First-principles data

crystal & symmetry & system & theory & remark & ¹⁴N A-tensor eigenvalue of smallest magnitude [MHz] & nitrogen-14 hyperfine interaction tensor eigenvalue with the middle absolute value [MHz] & ¹⁴N HFC tensor principal value of greatest magnitude [MHz] & core contribution to A_iso(¹⁴N) [MHz] \\
\hline
wurtzite GaN & P63mc & vacancy of Ga next to interstitial H, charge -1, spin 1/2, about C1 symmetry, nucleus: N with 3 Ga at 1.93 to 1.94 Å, with the most spin & HSE06 hybrid DFT & - & -2.46 & -2.53 & 112 & -39.0 \\
beta-N4Si3 & P6_3/m & Y substituting for Si (Y_{Si}), charge 0, spin 1/2, about Cs symmetry, nucleus: N with 2 Si at 1.73 Å and 1 Y at 2.17 Å, with the most spin & HSE06 hybrid DFT & - & -11.5 & -11.9 & 89.1 & -33.2 \\
sinoite (N2OSi2) & - & N vacancy (V_{N}), charge +2, spin 1/2, about C1 symmetry, nucleus: N with 3 Si at 1.68 to 1.75 Å, 3.21 Å from the atom with the most spin & HSE06 hybrid DFT & this charge is never the stable one & 5.87 & 6.00 & 21.0 & -4.79 \\
wurtzite AlN & P63mc & Si on N's site, charge +1, spin 1, about Cs symmetry, nucleus: N with 4 Al at 1.86 to 1.89 Å, 3.05 Å from the atom with the most spin & HSE06 hybrid DFT & - & 2.90 & 2.96 & 7.15 & -1.27 \\
BN & F-43m & C on N's site, charge 0, spin 1/2, about C3v symmetry, nucleus: N with 4 B at 1.56 to 1.59 Å, 2.5 Å from the atom with the most spin, mean of 3 alike & HSE06 hybrid DFT & - & 3.49 & 3.54 & 13.1 & -3.05 \\